Simulation summary

NbNaSe<sub>2</sub> (P6<sub>3</sub>/mmc) was studied in strained cells' stresses (r2SCAN+rVV10), where its P-wave modulus M as provided to AMSET equals 134 GPa.